First-principles data

| crystal | symmetry | system | functional | remark | result |
|---|---|---|---|---|---|
| YSc2ZrSb2 | No. 107 | (100) surface, film thickness 4.2 Å | SCAN+rVV10 | - | work function 3.48 eV |
| ScTiIrNi | No. 216 | (110) surface, film thickness 8.8 Å | PBEsol+DMFT | - | largest lasting moment of a d shell in the paramagnet 0.233 μB; largest instantaneous moment of a d shell 1.625 μB; mass enhancement of the quasiparticles 1.212 |
| BaMg2Sn2 | No. 129 | (100) surface, film thickness 4.9 Å | r2SCAN | - | work function 3.17 eV |
| Ba3ScSn2O9 | No. 164 | - | SCAN+rVV10 | - | density of states within about 0.4 eV of the Fermi level 0.610 states/eV per atom |
| Y5SnTe4 | No. 87 | neutral yttrium vacancy (next to 1 Sn and 5 Te), 30-atom simulation cell | r2SCAN | - | mean outward shift of the defect site's first shell of neighbours -0.035 Å; largest shift of a host atom 0.075 Å |
| Na2PtC6N6 | P-31m | - | LDA | doubtful: it includes the strain energy of another functional's geometry | formation energy 0.09 eV per atom |
| Ta2MoSi2 | No. 127 | (100) surface, film thickness 6.5 Å | N12 | - | electron affinity 4.18 eV |
| Sr2Zn3InAl4 | No. 115 | neutral aluminum vacancy (site 1 of 3), 30-site supercell, all Δμ = 0 relative to the elemental phases | MACE-MPA-0 (machine-learned potential) | - | formation energy 1.21 eV |